compound, symmetry, case, method, remark, result
gas-phase dissociative ionization e⁻ + CoH(cod) → CoH + cod⁺ + 2 e⁻, -, "cod: 1,5-cyclooctadiene", r2SCAN-D4//ωB97X-D3(BJ), not checked against measurements; a ground state's spin is unsure, thermochemical threshold energy at 0 K 10.31 eV
gaseous ZnMe, -, name: methylzinc, binary-encounter-Bethe (BEB) theory on G0W0 levels//ωB97X-D3(BJ), this method missed its lab check, peak total electron-impact ionization cross section 6.92 Å²
"hydroxyl-covered m-HfO₂(1̄11) with terminal OH at 2.3/nm², bridging OH at 2.3/nm² and H₂O at 2.3/nm²", -, "surface Hf atom (bonded to 7 O; 2.0 Å below the adsorbate-free surface's top heavy atom) beside intact adsorbed Hf(NMe2)4, surface coverage 0.76 nm⁻²", r2SCAN ΔSCF on r2SCAN+rVV10 geometries, "its lab check passed, but had no case like this; at best metastable, as a reacted form is lower; a bond of the surface opens; less sure for a transition metal in a compound", core-level Hf 4f7/2 binding-energy shift (relative to the substrate's own line) 0.23 eV; initial-state part of the Hf 4f7/2 shift (relative to the substrate's own line) 0.12 eV; final-state (screening) part of the Hf 4f7/2 shift (relative to the substrate's own line) 0.11 eV
monoclinic zirconia, "P2₁/c, no. 14", "point defect Cᵢ, total magnetic moment 1 μB for q = -3 and 0 μB for q = -4, metastable configuration at q = -4", r²SCAN, "one charge is never the lowest (negative U); the same atoms are lower as another defect; such barriers missed their lab check, and real ones can be far lower", classical capture barrier from the configuration-coordinate curves (electron capture at charge -3) 0.07 eV; Marcus capture barrier (electron capture at charge -3) 0.07 eV
adsorbate-free Co(0001), -, "surface Co atom (bonded to 9 Co, and to 2 F of the adsorbate; 0.1 Å above the adsorbate-free surface's top heavy atom) beside the adsorbed product of the step WF5* → WF4* + F* (earlier: WF6 dissociates at its bond to F), surface coverage 1.19 nm⁻²", RPBE ΔSCF on r2SCAN+rVV10 geometries, "its lab check passed, but had no case like this; its calibration, in a metal, may not carry over; the product may have lower forms; about the mean of a spin-split line", "core-level Co 2p3/2 binding energy (from the Fermi level, calibrated to one measured line) 778.15 eV"
an α-In2Se3-type monolayer of AlInS2Se (S-Al-Se-In-S from the bottom), -, "the polar form is the one with its fourfold metal below, in a form that is polar, but stacked as AbBaC, on the polar form's lattice", LDA, not checked against measurements, energy relative to the polar form -13.32 meV per 5-atom cell
zinc-blende SiGe, F-43m, "Sn on Ge's site next to a vacancy of Si, an ordered alloy, charge -1, spin 1/2, about Cs symmetry, nucleus: Si with 4 Ge at 2.39 to 2.40 Å, 7.14 Å from the atom with the most spin, mean of 2 alike", DD-PBE0 on HSE06 geometries, sensitive to the k-mesh, net spin on the atom (in its Voronoi cell) 0.012 electrons
the gas-phase ligand exchange SiH2(OCH3)2 + SiH4 → SiH3OCH3 + SiH3OCH3, -, -, transition-state theory with Eckart tunneling on ωB97M-V//ωB97X-D3(BJ), "not checked against measurements; part of the path wasn't followed, so the barrier may be higher", "log10 of the rate constant in cm³ molecule⁻¹ s⁻¹ (100 °C, high-pressure limit) -28.8; log10 of the rate constant in cm³ molecule⁻¹ s⁻¹ (200 °C, high-pressure limit) -25.6; log10 of the rate constant in cm³ molecule⁻¹ s⁻¹ (300 °C, high-pressure limit) -23.4; log10 of the rate constant in cm³ molecule⁻¹ s⁻¹ (400 °C, high-pressure limit) -21.9"